First-principles data

[r²SCAN+rVV10] Ca3Mn6S2I16 in Cm, middle pair: net spin moment of the cell = 28 μB, largest spin moment on one atom = 4.623 μB, interaction energy of the pair (negative for attraction) = 0.023 eV
[PBEsol+SOC] NaGdSe2 in R-3m, sulfur incorporated on the selenium sublattice (S_Se), 12.5% S (remark: doubtful): net spin moment of the cell = 27.82 μB, largest spin moment on one atom = 6.731 μB, largest orbital moment on one atom, in size = 0.043 μB
[DFT-r2SCAN] Bi2Sb2S3Te3, neutral bismuth vacancy (V_Bi) in a sheet, 20-atom cell (remark: doubtful: the moment doesn't fit the electron count, so bands are partly filled on this k-mesh): net spin moment of the cell = 0.555 μB, largest spin moment on one atom = 0.059 μB
[r²SCANh] gallium monosulfide (GaS) in R-3m, ruthenium incorporated on the gallium sublattice (Ru_Ga), 1 in 14: net spin moment of the cell = 1 μB, largest spin moment on one atom = 0.701 μB
[DFT-PBEsol] SrY2O4 in I41/amd, K substituting for Sr, 1 in 4: net spin moment of the cell = 0.992 μB, largest spin moment on one atom = 0.141 μB
[r²SCAN+D3(BJ)-ATM] Hf2Zr2S5Se3 in P3m1, neutral sulfur vacancy (V_S) (site 2 of 5), 36-atom cell (remark: doubtful: the moment doesn't fit the electron count, so bands are partly filled on this k-mesh): net spin moment of the cell = 1.74 μB, largest spin moment on one atom = 0.256 μB
[optB86b-vdW] Ga5AlP6 in Pmm2, neutral phosphorus vacancy (V_P) (site 3 of 4), 24-atom cell (remark: doubtful): net spin moment of the cell = 0.006 μB, largest spin moment on one atom = 0.001 μB
[DFT (LDA)] NaTl2BiI6 in R3, selenium incorporated on the iodine sublattice (Se_I) (site 1 of 2), 1 in 18: net spin moment of the cell = 1 μB, largest spin moment on one atom = 0.175 μB
[DFT-PBEsol] Cs4RbKSb2 in P-6m2, neutral antimony vacancy (V_Sb) (next to 8 Cs and 3 Rb), 32-atom cell (remark: doubtful: the moment doesn't fit the electron count, so bands are partly filled on this k-mesh): net spin moment of the cell = 0.750 μB, largest spin moment on one atom = 0.009 μB
[DFT (LDA)] thortveitite (scandium pyrosilicate), zinc incorporated on the scandium sublattice (Zn_Sc), 1 in 6: net spin moment of the cell = 0.993 μB, largest spin moment on one atom = 0.095 μB
[AM05] Ba2CdH6 in I4/mmm, neutral H vacancy (12-fold site), 45-atom cell: net spin moment of the cell = 1 μB, largest spin moment on one atom = 0.181 μB
[DFT (LDA)] In2Al2NP3 in P3m1, neutral indium vacancy (V_In) (next to 3 N and 1 P), 32-atom cell (remark: doubtful: the moment doesn't fit the electron count, so bands are partly filled on this k-mesh): net spin moment of the cell = 1.448 μB, largest spin moment on one atom = 0.370 μB
[optPBE-vdW] TlCrOsO6 in P312, neutral thallium interstitial (Tl_i), 27-atom cell (remark: doubtful: the moment doesn't fit the electron count, so bands are partly filled on this k-mesh): net spin moment of the cell = 9.851 μB, largest spin moment on one atom = 2.140 μB
[GAM] Y2Cu7Al in P-4m2, iron incorporated on the copper sublattice (Fe_Cu) (site 2 of 5), 1 in 28 (remark: doubtful): net spin moment of the cell = 0.000 μB
[WC] AgC2N2H4S in P-1, cadmium incorporated on the silver sublattice (Cd_Ag), 1 in 6 (remark: doubtful): net spin moment of the cell = 0.000 μB, largest spin moment on one atom = 0.000 μB
[r²SCAN+D3(BJ)-ATM] barium metatitanate (BaTiO3) in P2_1/m, yttrium incorporated on the barium sublattice (Y_Ba), 1 in 6: net spin moment of the cell = 1 μB, largest spin moment on one atom = 0.424 μB